Computed values

PET-OMAD-S (machine-learned potential) run on AlGa3Te2Se2, two-dimensional crystal finished: mixing energy relative to isostructural Al2TeSe and Ga2TeSe sheets = 10.61 meV atom⁻¹